Calculated properties

We ran LC-ωPBE-D3(BJ)/SMD//B3LYP-D4 on the reaction HOCl + SiH₃(GeH₃) → HCl + SiH₂(OH)(GeH₃) in aqueous solution (undissociated species, c = 1 mol/L, pure H2O as implicit solvent only) (remark: checked against only a few measurements) and found that its free energy of reaction ΔGr (T = 25 °C) is -326.9 kJ mol⁻¹.
When a freestanding (0001)-oriented film of wurtzite ZnO (P63mc, 6 cation layers thick) (2×2 in-plane cell, positive termination decorated with F⁻ and negative termination with H⁺, 4 of each per 36 Å²) is calculated with LDA on r2SCAN+rVV10 geometries (remark: not checked against measurements; the relaxation didn't fully converge; unsure, as the film's gap is nearly or fully closed in r2SCAN+rVV10; without spin, though a triplet is lower in r2SCAN+rVV10; some molecules are loosely bound and turn easily; sensitive to the arrangement of H), the vacuum level offset ΔE_vac (positive polar face minus negative polar face) is 4.54 eV.
We ran DFT-r2SCAN on an In atom (bonded to 6 O; 3.16 Å from the defect) at interstitial H (charge +1; as a hydroxyl; nearest metals In at 2.4 Å, Zn at 2.5 Å, In at 2.6 Å, In at 2.7 Å and In at 3.0 Å) in amorphous In-Ga-Zn oxide (In:Ga:Zn = 5:1:6) (remark: not checked against measurements; a learned potential made the glass; without the cell's charged background, about 0.2 eV higher per unit of positive charge; with the core hole its sign may differ) and found that its ΔEB(In 1s, initial state) with respect to the pristine-film In average is -0.41 eV and its initial-state chemical shift of the In 1s XPS binding energy from the same atom's defect-free value is 0.09 eV.
We ran HISS on an O vacancy near the interface of ZrO₂ on SiO₂ on Si(001) (2.3 Å into the amorphous SiO2 from interface 3, the second interface of SiO2 with ZrO2, at a site bonded to 2 Si, Fermi level at the VBM of Si, against O2 molecules) (remark: one site in one model; not converged with the cell's size; not checked against measurements) and found that its defect formation energy in charge state +1 is 6.78 eV.
When migration of the N atom deeper into NbSi₂ at its Si-terminated (101̄2) surface (N coverage 4.9 nm⁻² (5 per cell), least strongly bound atom, lowest-energy adsorption site → lowest-energy subsurface site (depth ≤ 2.15 Å), others stay on the surface) is calculated with BEEF-vdW + harmonic transition-state theory on rescaled rev-vdW-DF2 geometries and vibrations (remark: not checked against measurements), the common logarithm of the first-order rate constant (s⁻¹) at 200 °C is 1.8, the common logarithm of the first-order rate constant (s⁻¹) at 300 °C is 3.8 and the common logarithm of the first-order rate constant (s⁻¹) at 400 °C is 5.2.
When a C atom (bonded to O and Co, and to O of the surface; one of 2 alike) of intact adsorbed CoCp(CO)2 on bare monoclinic HfO2(001) (coverage 0.95 per nm²) is calculated with HSE06 ΔSCF on r2SCAN+rVV10 geometries (remark: not checked against measurements; the surface is metastable, as it has a lower form; a bond of the surface opens; less sure, as electrons probably drifted into a level that the hole pulls down), the core-level C 1s binding-energy shift (relative to C bonded to O and Co in gaseous CoCp(CO)2) is -0.32 eV.
We ran rev-vdW-DF2//r2SCAN+rVV10 on the reaction Co(OH)2* → Co vacancy + Co(OH)2(g) at a top Co atom (originally bonded to 5 Cl) on CoCl₂ (101̄4) (cell area 1.49 nm²) (remark: not checked against measurements; a structure isn't fully relaxed) and found that its energy required for desorption of the etch product is 2.71 eV.
We ran DFT-r2SCAN on the polar Pca2₁ phase of ZrO₂ doped with N on 3.12% of anion sites and compensated by vacancies on 1.56% of O sites (film normal (111), 0% biaxial strain, Zr₃₂O₆₁N₂ supercell, collective polarization reversal by polar-spacer layer role swap) (remark: the same calculation in r2SCAN+rVV10 missed its lab check; real films switch at far lower fields) and found that its intrinsic coercive field from the maximum slope of the switching path, forward is 8.4 MV/cm and its backward-switching intrinsic Ec, from the steepest gradient of the energy–polarization path is 5.1 MV/cm.
When WC [P-6m2] (WC-type structure, in shear on (10-11) along [-12-10], other stresses relaxed) is calculated with RPBE (remark: not checked against measurements), the γ_eng at τ_peak is 19.5 %.
We ran DFT-r2SCAN on interstitial Zr at the perfect 60° dislocation in Si [Fd-3m] (Burgers vector 1/2⟨110⟩, line along ⟨110⟩, glide plane (111), core structure: glide set, with a 5/7 ring and its core atoms paired along the line, one defect per 15.4 Å of line) (remark: not checked against measurements) and found that its charge transition level ε(+1/0) in the bulk, relative to the VBM is 0.64 eV and its charge transition level ε(0/-1) in the bulk, relative to the VBM is 0.70 eV.
We ran DFT-r2SCAN on a Ga atom (with a share of the trapped electrons; neighbours O at 1.87, 1.93 and 2.01 Å; nearest metal In at 2.56 Å; 3.28 Å from the defect) at interstitial H (charge -1; as a hydroxyl; nearest metals In at 2.4 Å, Ga at 2.5 Å, Ga at 2.7 Å, In at 2.8 Å and In at 2.8 Å) in In-Ga-Zn oxide (amorphous, 1:4:1 metal atomic ratio) (remark: such values missed their lab check; a learned potential made the glass; metals trap two of the electrons, and in HSE06 such forms are almost never as stable as charge +1; includes a lasting rearrangement of the glass) and found that its ⁷¹Ga C_Q is -30.5 MHz and its η (EFG) is 0.11.
We ran DFT-r2SCAN on Y on Ti's site in tetragonal BaTiO3 [P4mm] (remark: the perfect host is probably unstable at 0 K) and found that its no. of unpaired e⁻ (charge +1) is 0.0.
When gaseous BH2(NEt2) (name: (diethylamino)borane) is calculated with binary-encounter-Bethe (BEB) theory on Hartree-Fock orbitals with an ωB97M-V threshold (remark: this method missed its lab check), the σ_max (total electron-impact ionization) is 15.0 Å².
When Te on O's site in bixbyite In2O3 [Ia-3] (net spin 0 μB at charge +2 and 1 μB at charge +1) is calculated with DFT-HSE06 (remark: one charge is never the lowest (negative U); the host also self-traps holes; such barriers missed their lab check, and real ones can be far lower), the Eb,p (classical, CC diagram, q = +1 before capture) is 0.30 eV.
We ran PBE0-D3(BJ)/SMD//B3LYP-D4 on the aqueous-phase hydrolysis of the Si-O linkage by water in the Si(OSiH₃)(OH)₂-OSiH₃ cluster representing SiO₂ (pure water, 2 explicit water molecules added, associative alternative to the lowest pathway identified) (remark: this method missed its lab check) and found that its Gibbs free energy barrier at 25 °C (largest rise from the reactants or any preceding minimum) is 88.5 kJ mol⁻¹.
When the etch step (*NH)(*O)Si(OH)2 + H2O(g) + H2O(g) → (*NH)Si(OH)3 + *OH + H2O(g) (H2O breaking the Si-O back bond, with a second H2O as the proton's relay; once the site has reacted with 1 H2O) on amorphous Si₂N₂O with NH₂, OH and NH surface densities of 1.7, 3.4 and 3.4 nm⁻², respectively (at the silicon atom originally bound to oxygen at 1.62, 1.63 and 1.66 Å and to nitrogen at 1.71 Å, with the 1.66 Å bond being cleaved, 1.18 nm² slab model) is calculated with rev-vdW-DF2//r2SCAN+rVV10 (remark: not checked against measurements; its edge-sharing tetrahedra may be unusually reactive; one patch of a glass that a learned potential made; one site of one small amorphous model; the surface is metastable, as it has a lower form), the E(separated products) − E(separated reactants) is 0.33 eV and the relative energy of the adsorbed product state (separated reactants = 0) is -0.28 eV.
We ran PBE0-D3(BJ)//ωB97X-D3(BJ) on the gas-phase dissociation SiF3(hmds) → SiF3 + hmds (hmds: bis(trimethylsilyl)amido) (remark: not checked against measurements) and found that its bond dissociation energy (BDE) at 0 K is 5.17 eV.
When an Ir_Y center in YAG (Y₃Al₅O₁₂) is calculated with DD-RSH-CAM, the nearest-neighbor Ir-O distance (charge state -2) is 2.06 Å and the displacement of Ir from the lattice site in charge state -2 is 1.09 Å.
We ran RPBE//rev-vdW-DF2 on CH₂CO on Si-terminated MnP-type RhSi(011) (cell axes b < a < c) pre-covered with 15.2 Si/nm² (A = 1.58 nm²) (remark: the same calculation in rev-vdW-DF2 missed its lab check on clean surfaces) and found that its adsorption energy, with more negative values meaning stronger binding is -1.28 eV and its weakening of adsorption relative to the clean surface (positive if weaker) is -0.41 eV.
When Mg on Si's site next to N on C's site in 4H-SiC [P63mc] (4H polytype, charge 0, spin 1/2, on the hexagonal site of C and the quasi-cubic site of Si, about C1 symmetry) is calculated with DD-PBE0 on HSE06 geometries, the integrated spin density summed over all C sites is 0.90 electrons, the integrated spin density summed over all Mg sites is 0.05 electrons, the integrated spin density summed over all N sites is 0.01 electrons and the integrated spin density summed over all Si sites is 0.04 electrons.
We ran transition-state theory with Eckart tunneling on PBE0-D3(BJ)//ωB97X-D3(BJ) on the bimolecular gas-phase exchange WO₂Cl₂ + AlH(CH₃)₂ → WH(O)₂Cl + Al(CH₃)₂Cl (remark: not checked against measurements; in ωB97M-V at 300 °C it's limited by collisions, so only an upper bound; overstated, as the saddle lies below the reactants) and found that its log10 k at 100 °C (high-pressure limit, k in cm³ molecule⁻¹ s⁻¹) is -9.5, its log10 k at 200 °C (high-pressure limit, k in cm³ molecule⁻¹ s⁻¹) is -9.4, its log10 k at 300 °C (high-pressure limit, k in cm³ molecule⁻¹ s⁻¹) is -9.5 and its log10 k at 400 °C (high-pressure limit, k in cm³ molecule⁻¹ s⁻¹) is -9.7.
When O_i defect in amorphous In-Zn oxide, cation ratio In:Zn = 1:3 (site where the defect resides as a peroxide in charge state 0, first O coordinated by Zn (1.98, 2.04, 2.42 Å), second O by Zn (1.98, 2.04 Å), Fermi level at the conduction band minimum, relative to ½O₂) is calculated with DFT-HSE06 (remark: a learned potential made the glass; not checked against measurements, and a related check on crystals missed; a single hole may be bound too weakly; one site in one model; includes a lasting rearrangement of the glass), the formation energy in charge state -1 is 0.65 eV.
When the B_Al-Sc_Al associate in wurtzite AlN (charge -1, spin 1/2, about C1 symmetry, nucleus: N with 4 Al at 1.88 to 1.93 Å, 3.54 Å from the atom with the most spin) is calculated with DD-PBE0 on HSE06 geometries, the ¹⁴N Fermi contact hyperfine constant is 33.9 MHz, the dipolar hyperfine coupling T of ¹⁴N (A∥ = A_iso + 2T) is 1.55 MHz, the CQ(¹⁴N) is 0.28 MHz and the net unpaired spin inside the atomic Voronoi polyhedron is 0.060 electrons.
When a polar orthorhombic Hf₀.₅Zr₀.₅O₂(111) thin film (space group Pca2_1) with iridium (111) top and bottom electrodes shorted together (6 cation planes thick, ordered alloy, fcc Ir strained to fit the film, abrupt single-domain model, polarization counted from cubic fluorite, with 1/2 O added and 1/2 H added for each outermost cation at its top interface, polarized away from the top interface, at the interface that the polarization points away from) is calculated with r2SCAN+rVV10 (remark: not checked against measurements), the maximum protrusion of film oxygen beyond the film's outermost cations is 1.99 Å.